Computed values

HISS run on near-interface Si vacancy bearing 4 H atoms in the HfSiO₄/Si(001) stack, 3.1 Å into the Si from interface 1, the upper (001) face of Si against HfSiO4 (remark: one site in one model; shallow levels aren't counted) finished: stable charge across the gap of Si = 0.00 e